We ran DFT (PBEsol) on Ni1 O3 Se1 (Pnma) (-4.5% equibiaxial strain in (001)) (remark: not the ground state; doubtful) and found that its average electron effective mass is 3.67 m0.